{"compound": "defect chalcopyrite zinc indium telluride", "method": "optB88-vdW", "magnetic moment [μB per atom]": 0.0}
{"compound": "Gd2MgTe4", "space_group": "P-3m1", "method": "DFT-r2SCAN", "magnetic moment [μB per atom]": 1.0}
{"compound": "RbCoO2", "space_group": "#64", "method": "r²SCAN+rVV10", "magnetic moment [μB per atom]": 0.0}
{"compound": "LuYAl2O6", "space_group": "#11", "method": "DFT-PBE", "magnetic moment [μB per atom]": 0.0}
{"compound": "Ba2Sc2O5", "space_group": "#98", "method": "DFT-r2SCAN", "magnetic moment [μB per atom]": 0.0}
{"compound": "MgPb5", "space_group": "#187", "method": "DFT-r2SCAN", "magnetic moment [μB per atom]": 0.0}
{"compound": "LuZr2Co", "space_group": "#63", "method": "DFT-PBEsol", "magnetic moment [μB per atom]": 0.0}
{"compound": "NaLaYb2O4", "space_group": "I4/mmm", "method": "r²SCAN+rVV10", "magnetic moment [μB per atom]": 0.0}
{"compound": "V4O9", "space_group": "#8", "method": "DFT-r2SCAN", "magnetic moment [μB per atom]": 0.2}
{"compound": "SrAl2Ge2", "space_group": "#139", "method": "DFT-r2SCAN", "magnetic moment [μB per atom]": 0.0}
{"compound": "titanium trifluoride", "space_group": "#6", "method": "r²SCAN+U", "magnetic moment [μB per atom]": 0.2}
{"compound": "La9Ni", "space_group": "#63", "method": "DFT-PBE", "magnetic moment [μB per atom]": 0.0}
{"compound": "Np2Ru2Sn", "space_group": "#127", "method": "DFT-PBE", "magnetic moment [μB per atom]": 1.1}
{"compound": "HoPt2Ge2", "space_group": "P21/c", "method": "DFT-PBE", "remark": "4f moments left out", "magnetic moment [μB per atom]": 0.0}
{"compound": "Na3ScZrSe5", "space_group": "#8", "method": "vdW-DF3-opt2", "magnetic moment [μB per atom]": 0.0}
{"compound": "LuHfNbO6", "space_group": "#9", "method": "DFT-HSE06", "magnetic moment [μB per atom]": 0.0}
{"compound": "CrCoB2", "space_group": "#119", "method": "DFT-PBE", "magnetic moment [μB per atom]": 0.0}
{"compound": "KCuTh(CN2)3", "space_group": "P63", "method": "r²SCANh", "magnetic moment [μB per atom]": 0.0}
{"compound": "GaPO4", "space_group": "F-43m", "method": "DFT-PBE", "magnetic moment [μB per atom]": 0.0}
{"compound": "potassium plumbate", "space_group": "#36", "method": "DFT-PBE", "magnetic moment [μB per atom]": 0.0}
{"compound": "Li3CrF6", "space_group": "#162", "method": "r²SCAN+U", "remark": "the magnetic order is undecided", "magnetic moment [μB per atom]": 0.3}
{"compound": "LiScZn2Si2", "space_group": "#164", "method": "DFT-PBE", "magnetic moment [μB per atom]": 0.0}
{"compound": "RbScF4", "space_group": "#123", "method": "r²SCAN+rVV10", "magnetic moment [μB per atom]": 0.0}
{"compound": "CsMgCd", "space_group": "#215", "method": "DFT-r2SCAN", "magnetic moment [μB per atom]": 0.0}